Computed values

Formula, Case, Theory, Scissile Re–Cl bond distance [Å], Re-Cl MBO (bond broken on reaction), Scissile Al–H bond distance [Å], Al-H MBO (bond broken on reaction), Re–H distance (bond formed in the reaction) [Å], Mayer bond index of the Re-H bond that the reaction creates
product complex (PC) for the ligand exchange ReCl₅(g) + AlH(CH₃)₂(g) → ReHCl₄(g) + Al(CH₃)₂Cl(g), spin multiplicity 3, ωB97X-D3(BJ), 2.48, 0.58, 2.96, 0.00, 1.63, 0.92